First-principles data

formula & case & theory & remark & 300 K thermal resistivity rise due to defects [m K/kW] \\
\hline
β-Si3N4 & lithium in an interstitial position (Li_{i}), charge +1, no free-carrier scattering, 1e20 defects/cm³, averaged over directions & r2SCAN + T-matrix and Boltzmann transport & this method missed its lab check on dopants that give free carriers; the defect's scattering is probably a little low; this method makes the pure crystal's conductivity far too high; rough, as an atom is too loosely held to be harmonic & 0.90 \\